{"compound": "rutile SnO2", "space_group": "P42/mnm, No. 136", "system": "Cd dopant on a Sn site, charge +1, spin 3/2, about C1 symmetry, nucleus: Sn with 6 O at 1.99 to 2.12 Å, 2.12 Å from the atom with the most spin", "method": "HSE06", "remark": "the isotropic part lacks core polarization", "smallest-magnitude principal value of the ¹¹⁹Sn hyperfine tensor [MHz]": 44.2, "intermediate-magnitude principal component of the tin-119 hyperfine interaction [MHz]": 45.9, "principal ¹¹⁹Sn hyperfine coupling constant of largest magnitude [MHz]": 49.7}